DFT results

- CsAgCl2 (#63): HSE06@PBE computed E_gap 3.8 eV [experiment: optical gap 4.38 eV (powder, indirect, microcrystals grown with NaCl additive (Na/Ag = 0.5), Tauc plot)]
- Fe3Ni2(100) surface (#12), 5.7 Å film: DFT (PBEsol) surface energy σ 2.5 J/m^2